| Compound | Symmetry | Functional | Total magnetic moment per atom [μB/atom] |
|---|---|---|---|
| CrO3 | Ama2 | DFT-r2SCAN | 0.00 |
| Be₅Al | F4̄3m, no. 216 | DFT-PBE | 0.00 |